DFT results

formula	symmetry	case	method	remark	result
In5Bi2Te	Cm	(001) surface	RPBE	on the In side of (001), next to In	RPBE activation energy for CO2 dissociation from the gas phase 2.013 eV; DFT-RPBE transition state energy for dissociative chemisorption of CO2 2.01 eV
ordered PtSe0.5S0.5(112) surface	P-4m2	-	RPBE	on (112), C next to Pt, O to Se	RPBE activation energy for CO2 dissociation from the gas phase 2.099 eV; DFT-RPBE transition state energy for dissociative chemisorption of CO2 2.10 eV; RPBE dissociative adsorption energy of CO2 (adjacent fragments) 1.69 eV